First-principles data

Task: estimate the r2SCAN+U and HSE06 result for BaMo2O2(P2O7)2 (No. 14).
Answer: electronic permittivity 3.07, ionic permittivity 5.44, refractive index 1.75, birefringence 0.041, reflectance below the gap 0.075 and electronic polarisability 29.8 Å³ per formula unit

Task: estimate the DFT-HSE06 result for SrV4O8 (No. 12).
Answer: electronic permittivity 4.36, refractive index 2.09, birefringence 0.689, reflectance below the gap 0.124 and electronic polarisability 22.3 Å³ per formula unit

Q: What does DFT-HSE06 give for Al3O3N (No. 166)?
A: The electronic permittivity is 3.35, the refractive index is 1.83, the birefringence is 0.014, the reflectance below the gap is 0.086 and the electronic polarisability is 6.67 Å³ per formula unit.

Q: What does DFT-HSE06 give for Ba3SnS5 (I4/mcm)?
A: The electronic permittivity is 4.98, the refractive index is 2.23, the birefringence is 0.049, the reflectance below the gap is 0.145 and the electronic polarisability is 34.6 Å³ per formula unit.

Q: What does r2SCAN and r2SCAN+rVV10 give for TlI3 (thallium(I) triiodide) (No. 62)?
A: The electronic permittivity is 6.55, the ionic permittivity is 14.1, the refractive index is 2.56, the birefringence is 0.771, the reflectance below the gap is 0.192 and the electronic polarisability is 24.4 Å³ per formula unit.

Q: What does DFT-HSE06 give for Ag2RhF5 (No. 63)?
A: The electronic permittivity is 2.82, the refractive index is 1.68, the birefringence is 0.032, the reflectance below the gap is 0.064 and the electronic polarisability is 11.5 Å³ per formula unit.

Task: estimate the DFT-HSE06 result for Na3Cu(NO3)(P2O7)·3H2O (No. 11).
Answer: electronic permittivity 2.29, refractive index 1.51, birefringence 0.059, reflectance below the gap 0.042 and electronic polarisability 20.1 Å³ per formula unit

Q: What does DFT-HSE06 give for Sr2FeNbO6 (I4/m)?
A: The electronic permittivity is 4.76, the refractive index is 2.18, the birefringence is 0.007, the reflectance below the gap is 0.138 and the electronic polarisability is 16.6 Å³ per formula unit.

Task: estimate the DFT-r2SCAN result for Na3P3O6N3H3·H2O (No. 5).
Answer: electronic permittivity 2.43, ionic permittivity 3.34, refractive index 1.56, birefringence 0.015, reflectance below the gap 0.048 and electronic polarisability 17.1 Å³ per formula unit

Task: estimate the r2SCAN and r2SCAN+rVV10 result for Bi6SiTe10 (R-3m) (remark: has imaginary modes).
Answer: electronic permittivity 27.6, refractive index 5.25, birefringence 1.087, reflectance below the gap 0.462, electronic polarisability 123 Å³ per formula unit and highest polar longitudinal frequency 223 cm-1

Q: What does DFT-HSE06 give for Mg7NiO8 (No. 123)?
A: The electronic permittivity is 3.23, the refractive index is 1.80, the birefringence is 0.024, the reflectance below the gap is 0.081 and the electronic polarisability is 15.1 Å³ per formula unit.

Q: What does PBEsol+U give for CrW2Se2S4 (No. 160)?
A: The electronic permittivity is 26.3, the ionic permittivity is 0.58, the refractive index is 5.13, the birefringence is 3.854, the reflectance below the gap is 0.454 and the electronic polarisability is 37.3 Å³ per formula unit.

Task: estimate the DFT-HSE06 result for CoW(PO4)2 (No. 11).
Answer: electronic permittivity 3.31, refractive index 1.82, birefringence 0.074, reflectance below the gap 0.085 and electronic polarisability 14.8 Å³ per formula unit

Q: What does DFT-r2SCAN give for BaLaInO4 (barium lanthanum indate) (No. 14)?
A: The electronic permittivity is 4.21, the ionic permittivity is 18.1, the refractive index is 2.05, the birefringence is 0.019, the reflectance below the gap is 0.119 and the electronic polarisability is 14.1 Å³ per formula unit.

Q: What does DFT-HSE06 give for ZnMnGa4Se8 (No. 81)?
A: The electronic permittivity is 6.40, the refractive index is 2.53, the birefringence is 0.028, the reflectance below the gap is 0.188 and the electronic polarisability is 51.9 Å³ per formula unit.

Task: estimate the DFT-HSE06 result for MnGaAlSe4 (I-4).
Answer: electronic permittivity 5.81, refractive index 2.41, birefringence 0.009, reflectance below the gap 0.171 and electronic polarisability 25.4 Å³ per formula unit

Q: What does DFT-r2SCAN give for KSrNb2O6F (Immm)?
A: The electronic permittivity is 3.64, the ionic permittivity is 21.4, the refractive index is 1.91, the birefringence is 0.247, the reflectance below the gap is 0.098 and the electronic polarisability is 18.6 Å³ per formula unit.

Q: What does DFT-HSE06 give for Ca5Ge2N6 (No. 15)?
A: The electronic permittivity is 4.81, the refractive index is 2.19, the birefringence is 0.029, the reflectance below the gap is 0.140 and the electronic polarisability is 26.1 Å³ per formula unit.

Task: estimate the DFT-HSE06 result for Ca4Ru2O9 (P21/c).
Answer: electronic permittivity 5.21, refractive index 2.28, birefringence 0.078, reflectance below the gap 0.153 and electronic polarisability 25.6 Å³ per formula unit

Task: estimate the DFT-HSE06 result for Gd2B4O9 (No. 2).
Answer: electronic permittivity 3.36, refractive index 1.83, birefringence 0.040, reflectance below the gap 0.086 and electronic polarisability 14.9 Å³ per formula unit

Task: estimate the DFT-r2SCAN result for LaAgP4O12 (No. 14).
Answer: electronic permittivity 2.76, ionic permittivity 4.47, refractive index 1.66, birefringence 0.023, reflectance below the gap 0.062 and electronic polarisability 21.6 Å³ per formula unit

Q: What does DFT-HSE06 give for Cu2CdSiS4 (Pmn21)?
A: The electronic permittivity is 6.00, the refractive index is 2.45, the birefringence is 0.051, the reflectance below the gap is 0.177 and the electronic polarisability is 22.8 Å³ per formula unit.

Task: estimate the DFT-r2SCAN result for AgMgScF6 (No. 163).
Answer: electronic permittivity 2.27, ionic permittivity 4.15, refractive index 1.51, birefringence 0.026, reflectance below the gap 0.041 and electronic polarisability 8.99 Å³ per formula unit

Q: What does DFT-HSE06 give for Gd2ZrO5 (No. 63)?
A: The electronic permittivity is 3.54, the refractive index is 1.88, the birefringence is 0.046, the reflectance below the gap is 0.094 and the electronic polarisability is 14.2 Å³ per formula unit.

Task: estimate the DFT-r2SCAN result for LuBiO3 (C2/c).
Answer: electronic permittivity 4.64, ionic permittivity 21.1, refractive index 2.15, birefringence 0.104, reflectance below the gap 0.134 and electronic polarisability 10.1 Å³ per formula unit

Q: What does DFT-HSE06 give for K2HgSnSe4 (I-42m)?
A: The electronic permittivity is 5.74, the refractive index is 2.40, the birefringence is 0.448, the reflectance below the gap is 0.169 and the electronic polarisability is 32.8 Å³ per formula unit.

Q: What does DFT-HSE06 give for Rb3NaBe2F8 (P-3m1)?
A: The electronic permittivity is 1.93, the refractive index is 1.39, the birefringence is 0.002, the reflectance below the gap is 0.026 and the electronic polarisability is 11.9 Å³ per formula unit.

Task: estimate the DFT-r2SCAN result for SrAlSiN3 (No. 4).
Answer: electronic permittivity 4.56, ionic permittivity 7.31, refractive index 2.14, birefringence 0.069, reflectance below the gap 0.131 and electronic polarisability 9.50 Å³ per formula unit

Task: estimate the DFT-HSE06 result for Sr3BiAs (No. 59).
Answer: electronic permittivity 8.34, refractive index 2.89, birefringence 0.052, reflectance below the gap 0.236 and electronic polarisability 30.4 Å³ per formula unit

Q: What does DFT-HSE06 give for In6IrO12 (R-3)?
A: The electronic permittivity is 5.62, the refractive index is 2.37, the birefringence is 0.150, the reflectance below the gap is 0.165 and the electronic polarisability is 33.7 Å³ per formula unit.

Q: What does DFT-HSE06 give for AlMoO(PO4)2 (No. 130)?
A: The electronic permittivity is 2.81, the refractive index is 1.68, the birefringence is 0.055, the reflectance below the gap is 0.064 and the electronic polarisability is 15.2 Å³ per formula unit.

Q: What does r2SCAN+U+rVV10 and HSE06 give for MoOF3 (Cm)?
A: The electronic permittivity is 4.31, the ionic permittivity is 9.44, the refractive index is 2.08, the birefringence is 0.784, the reflectance below the gap is 0.122 and the electronic polarisability is 7.76 Å³ per formula unit.